Simulation summary

compound & space group & system & functional & unit-cell edge length a [Å] & cell parameter along the b axis [Å] & length of lattice vector c [Å] & volumetric mass density [g/cm3] & ⟨d_NN⟩ [Å] & shortest bond length from N to its first coordination sphere [Å] \\
\hline
Ti₂N₂O & Cmc2₁ & (100) biaxial strain, ε = -3% & r2SCAN meta-GGA & 10.26 & 5.837 & 5.272 & 2.940 & 1.849 & 1.891 \\